| compound | space group | case | theory | remark | formation energy [eV/atom] |
|---|---|---|---|---|---|
| Zn$_3$B$_2$Ge$_3$C$_2$ | P$\bar{6}$m2, No. 187 | - | DFT-PBE | - | 0.7 |
| Ba$_2$PbSnO$_6$ (barium lead tin oxide) | P4/mmm, No. 123 | - | DFT-PBE | - | -1.8 |
| Fe$_9$CoPd$_2$ intermetallic | P4/mmm, No. 123 | - | AM05 | doubtful: it includes the strain energy of another functional's geometry | 0.1 |
| ordered In$_{0.5}$Ga$_{0.5}$O | - | sheet | SevenNet-l3i5 (machine-learned potential) | - | -1.2 |
| Pb$_2$ZrNbO$_6$ (lead zirconium niobium oxide) | P4mm, No. 99 | - | MACE-MPA-0 (machine-learned potential) | - | -2.3 |
| BiSbTe$_3$ | R3m, No. 160 | - | PBE+D3(BJ) | - | -0.2 |
| TaOS | Cmmm | - | DFT-PBEsol | - | -1.8 |
| Pb$_3$CdTe$_4$ (lead cadmium telluride) | R$\bar{3}$m, No. 166 | - | DFT-PBEsol | - | -0.3 |
| SrAl2HfO6 | P4/mmm | - | MACE-MPA-0+D3(BJ) (machine-learned potential) | - | -3.2 |
| Ge$_2$SbBiTe$_5$ | P3m1, No. 156 | - | DFT (LDA) | - | -0.1 |
| Ir2Si3 | P-3m1 | - | PW91 | doubtful: it includes the strain energy of another functional's geometry | -0.4 |
| AuInS2 | P3m1 | - | PET-MAD-S 1.6 (machine-learned potential) | - | -0.4 |
| ordered RuGe$_{0.25}$Si$_{0.75}$ | R3, No. 146 | - | revPBE | doubtful: it includes the strain energy of another functional's geometry | -0.5 |
| Mn$_3$VO$_4$F$_3$ | R3, No. 146 | - | PBE+U | - | -2.4 |
| ordered In$_{0.5}$Al$_{1.5}$O$_3$ | R$\bar{3}$, No. 148 | ordering with R$\bar{3}$ symmetry, 12% of pairs unlike | DFT-PBE | - | -2.6 |
| TiNbCN | R3m, No. 160 | - | DFT-PBEsol | - | -1.2 |